DFT results

Calculations on a sheet of ordered W₀.₅Mo₀.₅S₂ (in-plane uniaxial ε = +1%, ⊥ shortest lattice translation) with r2SCAN yield an electron affinity of 4.3 eV.
Calculations on ordered Si₀.₃Ge₀.₇ (Cm, #8) with GFN1-xTB (tight binding) yield an average volume per atom of 24 Å³/atom.
Calculations on ZrHf₄C₂N₃ (Imm2, #44) (biaxially strained by -1.5% in the (001) plane) with PET-OMat-S (machine-learned potential) yield a ΔE vs. the undeformed cell of 8.820 meV atom⁻¹ and a mean in-plane stress (negative in compression) of -7.970 GPa.
Calculations on hafnium tantalum nitride (HfTaN₂) (P3̄m1, #164) with LDA yield a DOS within ~0.2 eV of EF of 0.379 states/eV per atom and a mean carrier speed at the Fermi energy of 5.434 10⁵ m/s.
With GFN1-xTB (tight binding), we obtain for B1 carborundum (remark: doubtful: it includes the strain energy of another functional's geometry) an energy relative to the R3m phase of 872.1 meV atom⁻¹.
Calculations on sillimanite (Al2SiO5) (Pnma) (+3% biaxial strain in the (100) plane) with SevenNet-0 (machine-learned potential) yield a ΔE vs. the undeformed cell of 16.71 meV atom⁻¹ and a mean in-plane stress (negative in compression) of 8.157 GPa.
With LDA, we obtain for indium tungsten arsenide (InWAs₃) (R3̄c, #167) (remark: doubtful: it includes the strain energy of another functional's geometry) a formation energy from the elements of 0.2 eV per atom.
Calculations on InGaAs2 (P3m1) (-1.6% biaxial strain in the (0001) plane) with GFN1-xTB (tight binding) yield a ΔE vs. the undeformed cell of 4.289 meV atom⁻¹ and a mean in-plane stress (negative in compression) of -1.734 GPa.